DFT results

[r2SCAN meta-GGA] Ba2CuS3 [Immm]: density ρ = 4.46 g/cc, signed distance to the hull of all other phases (positive above) = 41 meV atom⁻¹, cohesive energy E_c = 4.48 eV atom⁻¹, N(E_F) = 0.11 per eV per atom